DFT results

At the r2SCAN level, Cd_Mo in hexagonal molybdenum monophosphide (space group No. 187) shows a q_Bader(Cd) of 0.66 e, a Cd magnetic moment of 0 μB, a relaxation volume ΔV_rel of 9.2 Å³, a minimum Cd-P distance of 2.59 Å and a minimum Cd-Mo distance of 3.19 Å.
At the HSE06-D3(BJ)//r²SCAN+rVV10 level, the reaction O-H* + O-Sb(OEt)2* → (O)2Sb(OEt)* + EtOH (later ligand exchange; following O-H* + Sb(OEt)3 → O-Sb(OEt)2* + EtOH; the grafted Sb is bonded to one O of the surface) on amorphous SiO2 with 4.1 OH/nm² (1.45 nm² surface cell) (remark: not checked against measurements; one patch of a glass that a learned potential made) shows a net reaction energy to the desorbed, separated products of 0.80 eV, a reaction energy to the adsorbed products, before desorption of 0.66 eV and an E_des of the gaseous product of 0.14 eV.
According to DD-RSH-CAM, interstitial Cr in rock-salt PbSe (space group Fm-3m) has a shortest Cr–Se separation, defect charge +2 of 2.56 Å and a shortest Cr–Se separation, defect charge +1 of 2.66 Å.
At the PBE0-D3(BJ)/SMD//B3LYP-D4 level, SiF3–N(CH3)SiH3 + H2O (aqueous Si–N cleavage, SiCN cluster model) (3 additional explicit water molecules, pure water, associative mechanism) (remark: this method missed its lab check) shows a free energy of the pre-reaction complex with respect to the isolated reactants at 25 °C of 25.8 kJ mol⁻¹, a relative Gibbs energy of TS1 (Si-O formation, 25 °C, separated reactants taken as zero) of 42.5 kJ mol⁻¹, a ΔG of the first intermediate (adduct) vs. separated reactants at 25 °C of 14.0 kJ mol⁻¹, a G_rel of the 2nd TS (H transfer, 25 °C, reference: reactants at infinite separation) of 45.2 kJ mol⁻¹, a ΔG(separated reactants → adduct Int2) at 25 °C of -20.9 kJ mol⁻¹ and a G_rel of the product complex (25 °C, reference: infinitely separated reactants) of -59.7 kJ mol⁻¹.